Computed values

Si, Sn–vacancy pair (v_Si–Sn_Si), charge +1, spin 1/2, about C2h symmetry, nucleus: Si with 3 Si at 2.35 to 2.39 Å and 1 Sn at 2.87 Å, with the most spin, mean of 2 alike by r2SCAN on HSE06 geometries (remark: sensitive to the k-mesh; the isotropic part lacks core polarization) => ²⁹Si isotropic hf coupling (Axx + Ayy + Azz)/3 -154 MHz, ²⁹Si anisotropic HFCC A_aniso (A∥ = A_iso + 2A_aniso) -21.7 MHz